Compound; Space group; Theory; Result
CoTa₈; No. 139; r²SCAN+rVV10; E_f -0.01 eV/atom
Ba2CuScO4; P4/mmm; r²SCAN0; "theoretical min. direct gap 4.53 eV; D_calc 5.52 g/cc; E_compound − E_competing phases -49 meV per atom"
(0001)-oriented SbSiTe₃ surface; No. 148; r²SCAN+rVV10; ionisation energy 4.95 eV
(101)-oriented SnIrLa₃ surface; No. 62; r2SCAN; surface energy σ 0.79 J/m2